DFT results

At the GGA-PBEsol level, ordered YTa₀.₅Nb₀.₅O₄ (C2, monoclinic) (under uniaxial strain of +0.75% in the [001] direction) shows a longest O–neighbour distance in the first coordination sphere of 1.939 Å and an average lateral strain of -0.220 %.

At the r²SCAN level, La₂LuAlO₆ (C2/m, monoclinic) (under uniaxial strain of -0.8% in the [001] direction) shows a longest O–neighbour distance in the first coordination sphere of 2.365 Å and an average lateral strain of 0.269 %.

At the GGA-PBE level, YScTa₂O₈ (C2, monoclinic) (under biaxial strain of +1% in the (001) plane) shows a longest O–neighbour distance in the first coordination sphere of 1.972 Å and a strain component in the direction normal to (001) of -0.901 %.

According to rev-vdW-DF2, WMoO6 (P21/m) (+1% biaxial strain in the (001) plane) has a longest O–neighbour distance in the first coordination sphere of 2.077 Å and a strain component in the direction normal to (001) of -1.501 %.

According to rev-vdW-DF2, CuGaO₂ (copper(I) gallium oxide) (Cmc2₁, orthorhombic) (under biaxial strain of -1.5% in the (001) plane) has a longest O–neighbour distance in the first coordination sphere of 2.149 Å and a strain component in the direction normal to (001) of 2.211 %.

At the GGA-PBEsol level, orthorhombic perovskite barium metatitanate (under uniaxial strain of -1.5% in the [010] direction) shows a longest O–neighbour distance in the first coordination sphere of 1.997 Å and an average lateral strain of 0.207 %.

According to LDA, SrTiO₂Se (Pmm2, orthorhombic) (at 7.5 GPa) has a longest O–neighbour distance in the first coordination sphere of 1.916 Å and a volumetric strain of -9.026 %.

According to rev-vdW-DF2, SnMgO2 (Imma) (+3% biaxial strain in the (001) plane) has a longest O–neighbour distance in the first coordination sphere of 2.262 Å and a strain component in the direction normal to (001) of -3.674 %.